| Crystal | Symmetry | System | Method | Remark | Result |
|---|---|---|---|---|---|
| amorphous indium gallium zinc oxide with an atomic ratio of In:Ga:Zn = 4:1:1 | - | O atom (bonded to 3 In and 1 Ga; to 2 In and 1 Ga without the defect; 3.07 Å from the defect) at an O vacancy (charge 0; the missing O was bonded to 4 In; nearest metals In at 1.8 Å, In at 2.0 Å, In at 2.4 Å, In at 2.7 Å and In at 3.6 Å) | r2SCAN meta-GGA | not checked against measurements; a learned potential made the glass; it may ionize in a larger cell; with the core hole its sign may differ | initial-state ΔBE(O 1s) vs. the O mean in the defect-free film 0.24 eV; change in the atom's initial-state O 1s binding energy on introducing the defect 0.08 eV |
| wurtzite GaN | P6$_{3}$mc | Sc$_\text{Ga}$-V$_\text{Ga}$ associate, charge 0, spin 3/2, about Cs symmetry, nucleus: N with 3 Ga at 1.94 to 1.95 Å, 3.61 Å from the atom with the most spin | HSE06 hybrid DFT | - | ¹⁴N principal hyperfine coupling constant (smallest in magnitude) -0.33 MHz; ¹⁴N principal hyperfine coupling constant (middle by magnitude) -0.38 MHz; principal ¹⁴N hyperfine coupling constant of largest magnitude 36.8 MHz; core-polarization contribution to the ¹⁴N isotropic hyperfine coupling constant -12.7 MHz |
| amorphous InGaZnO$_{4}$ surface with 6.9 OH groups per nm² | - | band of the Ga-O stretch of OH bonded to Ga (mixed with the bend of OH bonded to two Zn; the lower in wavenumber of 2 such; 2 modes per cell) at the reacting site before the step O-H* + AlMe3 → O-AlMe2* + CH4, 1.2 nm² cell | rev-vdW-DF2 | such values missed their lab check in r2SCAN+rVV10; one small patch, and a learned potential made the glass | intensity-weighted average harmonic wavenumber 632 1/cm |
| Ru at the coincidence interface of Ir(111) with Si-terminated 3C-SiC(111) | - | one solute atom per 0.77 nm², matched at 4:3 surface cells, rotated by 30°, SiC strained by 1.9% and 1.9% | RPBE | the same calculation in r2SCAN missed its lab check; an idealized interface, with no sites tried inside the SiC; the conductor would break within itself first | Rice-Wang change in cleavage work per impurity atom (negative when embrittling), impurity left on the Ir side of the cleaved interface -0.09 eV |
| ferroelectric orthorhombic HfO$_{2}$ | - | Ti$_\text{Hf}$-H$_\text{i}$ associate, charge -3, C1 symmetry, local vibrational mode: the 3rd highest of 3 | RPBE at r²SCAN's lattice | - | harmonic wavenumber 1032 1/cm |
| Sn diffusion along the coincidence interface of Rh(111) with O-terminated α-quartz SiO2(0001) | - | matched at 13:4 surface cells, rotated by 13.9°, SiO2 strained by -1.5% and -1.5% | r2SCAN meta-GGA | this method missed its lab check; an idealized interface; metastable, as the host can rebuild around the defect; may depend on the cell's width | energy barrier for Sn interstitial or interstitialcy migration along [$\bar{1}$01] 3.05 eV; energy barrier for Sn interstitial or interstitialcy migration along [1$\bar{2}$1] 3.05 eV |
| rutile GeO2 | P42/mnm | Hg on Ge's site, charge -1, spin 1/2, about D2h symmetry, nucleus: O with 2 Ge at 1.78 Å and 1 Hg at 2.15 Å, 2.15 Å from the atom with the most spin, mean of 2 alike | HSE06 hybrid DFT | - | ¹⁷O isotropic hyperfine coupling constant 14.5 MHz; ¹⁷O dipolar hyperfine coupling T (A∥ = a$_{iso}$ + 2T) 0.48 MHz; C$_{Q}$(¹⁷O) 6.78 MHz; electric field gradient asymmetry parameter 0.86; net spin within the atom's Voronoi cell -0.009 electrons; N$_{s}$↑ − N$_{s}$↓ in the atom's PAW sphere -0.002 electrons |
| non-crystalline Ga-Zn oxide of metal composition Ga:Zn = 1:2 | - | Ga atom (neighbours O at 1.81, 1.89 and 1.90 Å; H at 1.62 Å; nearest metal Ga at 2.98 Å; 1.62 Å from the defect) at an O vacancy holding one H (charge +1; as H on metal; the missing O was bonded to 1 Ga and 3 Zn; nearest metals Ga at 1.8 Å, Zn at 2.3 Å, Zn at 2.4 Å, Zn at 2.5 Å and Zn at 3.6 Å) | r2SCAN meta-GGA | such values missed their lab check; a learned potential made the glass; the sign means little, as η is near 1 | C_Q (e²qQ/h) of ⁷¹Ga -12.2 MHz; quadrupolar asymmetry parameter η$_{Q}$ 0.99 |
| Pd diffusion along the Σ11 (113)[1-10] symmetric tilt grain boundary in fcc Cu | - | - | RPBE | the same calculation in r2SCAN missed its lab check | energy penalty for substitutional occupancy by Pd relative to its most stable state there 0.00 eV; relative stability of the Pd_Cu–V_Cu pair (energy above the most stable Pd state there) 0.81 eV |
| amorphous In-Ga-Zn oxide (In:Ga:Zn = 5:1:3) | - | In atom (bonded to 5 O; 2.69 Å from the defect) at an O vacancy holding one H (charge -1; as H on metal; the missing O was bonded to 3 In and 1 Zn; nearest metals In at 1.6 Å, In at 2.0 Å, Zn at 2.1 Å, In at 2.7 Å and In at 3.4 Å) | HSE06 on r²SCAN geometries | such values missed their lab check, which had only other elements; a learned potential made the glass; it may ionize in a larger cell; metals trap two of the electrons, and in HSE06 such forms are almost never as stable as charge +1 | ¹¹⁵In NQCC (C_Q) -187 MHz |
| SiO$_{2}$ | - | oxygen recoil atom, α-quartz structure, bonded to 2 Si, 180-atom cell at 0 K, kicked about 3° off the line of one of its bonds, towards that neighbour, 3° from pointing at a bonded neighbour, 71° from the c axis, on a line that passes 0.1 Å from the Si atom 1.6 Å ahead, one trajectory after a recoil of 51.4 eV | r2SCAN meta-GGA | not checked against measurements | E$_{stored}$ (relaxed defect configuration) 18.82 eV |
| interstitial H in amorphous In-Al-Zn oxide (In:Al:Zn = 3:1:2) | - | charge -1, as a hydroxyl whose O is bonded to Zn at 2.00 Å, In at 2.24 Å, In at 2.37 Å, with the next O 2.25 Å from H | r2SCAN meta-GGA | a learned potential made the glass; this method's wavenumbers just missed their lab check | O-H stretching frequency in the harmonic approximation 3578 1/cm; interatomic distance of the O–H bond 0.976 angstrom; Bader charge of H 0.60 e |